Simulation summary

According to r²SCAN+U, KCeIn2Br6 (R3) has an avg. Bader charge (K) of 0.86 e, an avg. Bader charge (Ce) of 1.99 e, an avg. Bader charge (In) of 0.75 e and an avg. Bader charge (Br) of -0.73 e. According to r²SCAN+rVV10, hexagonal BaPdBi (#187) has an avg. Bader charge (Ba) of 1.31 e, an avg. Bader charge (Pd) of -0.73 e and an avg. Bader charge (Bi) of -0.57 e. According to r2SCAN meta-GGA, tetragonal La3Ru2Cu (#123) has an avg. Bader charge (La) of 1.20 e, an avg. Bader charge (Ru) of -1.35 e and an avg. Bader charge (Cu) of -0.89 e. At the r²SCAN+rVV10 level, Rb3FeSe4 (C2) shows an avg. Bader charge (Rb) of 0.80 e, an avg. Bader charge (Fe) of 0.99 e and an avg. Bader charge (Se) of -0.85 e. At the r²SCAN+U+rVV10 level, GaCrF3 (P-1) shows an avg. Bader charge (Ga) of 0.85 e, an avg. Bader charge (Cr) of 1.51 e and an avg. Bader charge (F) of -0.79 e. At the r2SCAN meta-GGA level, tetragonal LiAcAgGe2 (#119) shows an avg. Bader charge (Li) of 0.85 e, an avg. Bader charge (Ac) of 1.69 e, an avg. Bader charge (Ag) of -0.49 e and an avg. Bader charge (Ge) of -1.03 e. At the r²SCAN+rVV10 level, C17H9Cl2NO3Pb (P-1) shows an avg. Bader charge (N) of -1.32 e, an avg. Bader charge (H) of 0.10 e, an avg. Bader charge (Pb) of 1.33 e, an avg. Bader charge (C) of 0.23 e, an avg. Bader charge (O) of -1.15 e and an avg. Bader charge (Cl) of -0.70 e. According to r2SCAN meta-GGA, cubic Ca12Ni6In (#204) has an avg. Bader charge (Ca) of 1.18 e, an avg. Bader charge (Ni) of -1.78 e and an avg. Bader charge (In) of -2.68 e. According to r2SCAN meta-GGA, YMn2P2 (I4/mmm) has an avg. Bader charge (Y) of 1.74 e, an avg. Bader charge (Mn) of 0.57 e and an avg. Bader charge (P) of -1.44 e. At the r2SCAN meta-GGA level, tetragonal LaTa2Al4 (#139) shows an avg. Bader charge (La) of 1.26 e, an avg. Bader charge (Ta) of -0.11 e and an avg. Bader charge (Al) of -0.26 e. At the r²SCAN+rVV10 level, triclinic C8H10BrNO (#2) shows an avg. Bader charge (C) of 0.13 e, an avg. Bader charge (H) of 0.21 e, an avg. Bader charge (O) of -1.23 e, an avg. Bader charge (N) of -1.19 e and an avg. Bader charge (Br) of -0.73 e. At the r2SCAN meta-GGA level, tetragonal Ba2SrCaAu (#123) shows an avg. Bader charge (Ba) of 0.89 e, an avg. Bader charge (Sr) of -0.31 e, an avg. Bader charge (Ca) of 0.65 e and an avg. Bader charge (Au) of -2.12 e. According to r²SCAN+rVV10, triclinic C14H17N3O3 (#2) has an avg. Bader charge (C) of 0.15 e, an avg. Bader charge (H) of 0.07 e, an avg. Bader charge (O) of -0.72 e and an avg. Bader charge (N) of -0.39 e. According to r2SCAN meta-GGA, monteponite (CdO) has an avg. Bader charge (Cd) of 1.25 e and an avg. Bader charge (O) of -1.25 e. According to r2SCAN meta-GGA, hexagonal Ti2Ni3Si (#194) has an avg. Bader charge (Ti) of 1.34 e, an avg. Bader charge (Ni) of -0.79 e and an avg. Bader charge (Si) of -0.32 e. According to r²SCAN+rVV10, monoclinic KCaCdBr5 (#15) has an avg. Bader charge (K) of 0.87 e, an avg. Bader charge (Ca) of 1.57 e, an avg. Bader charge (Cd) of 1.04 e and an avg. Bader charge (Br) of -0.69 e. At the r2SCAN meta-GGA level, monoclinic LiEuMo2O8 (#13) shows an avg. Bader charge (Li) of 0.92 e, an avg. Bader charge (Eu) of 2.20 e, an avg. Bader charge (Mo) of 2.82 e and an avg. Bader charge (O) of -1.09 e. At the r²SCAN+rVV10 level, CsCl-type KBr shows an avg. Bader charge (K) of 0.84 e and an avg. Bader charge (Br) of -0.84 e. According to r²SCAN+U, monoclinic SrNi2(AsO4)2·2H2O (#12) has an avg. Bader charge (Sr) of 1.70 e, an avg. Bader charge (Ni) of 1.40 e, an avg. Bader charge (H) of 0.64 e, an avg. Bader charge (As) of 2.82 e and an avg. Bader charge (O) of -1.27 e. At the r²SCAN+rVV10 level, γ-N shows an avg. Bader charge (N) of 0.00 e. According to r²SCAN+rVV10, orthorhombic FeTaSe4 (#31) has an avg. Bader charge (Fe) of 0.64 e, an avg. Bader charge (Ta) of 1.79 e and an avg. Bader charge (Se) of -0.61 e. At the r2SCAN meta-GGA level, tetragonal Ca2MgPd4Si3 (#115) shows an avg. Bader charge (Ca) of 1.43 e, an avg. Bader charge (Mg) of 1.54 e, an avg. Bader charge (Pd) of -1.17 e and an avg. Bader charge (Si) of 0.10 e. At the r²SCAN+rVV10 level, Ba5AuP2O (Cmc21) shows an avg. Bader charge (Ba) of 1.27 e, an avg. Bader charge (Au) of -1.29 e, an avg. Bader charge (P) of -1.82 e and an avg. Bader charge (O) of -1.45 e. At the r2SCAN meta-GGA level, Cu3O2(BO3) (P21/c) shows an avg. Bader charge (Cu) of 1.27 e, an avg. Bader charge (B) of 2.41 e and an avg. Bader charge (O) of -1.24 e. According to r2SCAN meta-GGA, orthorhombic Y5ScIr6 (#65) has an avg. Bader charge (Y) of 1.69 e, an avg. Bader charge (Sc) of 1.65 e and an avg. Bader charge (Ir) of -1.68 e. According to r2SCAN meta-GGA, orthorhombic Cu2NiS4 (#74) has an avg. Bader charge (Cu) of 0.68 e, an avg. Bader charge (Ni) of 0.77 e and an avg. Bader charge (S) of -0.53 e. According to r2SCAN meta-GGA, Sc5Ni4Ga (P4/mmm) has an avg. Bader charge (Sc) of 1.47 e, an avg. Bader charge (Ni) of -1.51 e and an avg. Bader charge (Ga) of -1.32 e. At the r2SCAN meta-GGA level, tetragonal Ti2Ni2Cu (#127) shows an avg. Bader charge (Ti) of 1.41 e, an avg. Bader charge (Ni) of -1.17 e and an avg. Bader charge (Cu) of -0.47 e. At the r²SCAN+rVV10 level, orthorhombic Ba2InAlTe5 (#36) shows an avg. Bader charge (Ba) of 1.40 e, an avg. Bader charge (In) of 0.91 e, an avg. Bader charge (Al) of 1.97 e and an avg. Bader charge (Te) of -1.14 e. At the r2SCAN meta-GGA level, monoclinic Bi3O5 (#12) shows an avg. Bader charge (Bi) of 2.02 e and an avg. Bader charge (O) of -1.21 e. According to r²SCAN+rVV10, Cs2S2 (P41212) has an avg. Bader charge (Cs) of 0.79 e and an avg. Bader charge (S) of -0.79 e. According to r2SCAN meta-GGA, orthorhombic Pb2OBrF (#67) has an avg. Bader charge (Pb) of 1.38 e, an avg. Bader charge (O) of -1.24 e, an avg. Bader charge (Br) of -0.72 e and an avg. Bader charge (F) of -0.81 e.